- orthorhombic NaAsF₄ (Cmmm, orthorhombic): DFT (PBE) atomic volume 15.2 A^3/atom
- orthorhombic Cs₂Sn₂Cl₃I₃ (Pmmm, orthorhombic): PET-OMAD-S+D3(BJ) (machine-learned potential) atomic volume 37.8 A^3/atom